At the r2SCAN+rVV10 level, FeCd₃Zn₄Sn₈Sb₁₆ (space group I-4) shows an atomic volume of 32.2 Å³/atom.
According to r2SCAN+rVV10, La₃Pt₄Ga₇ (space group C2/m) has an atomic volume of 19.4 Å³/atom.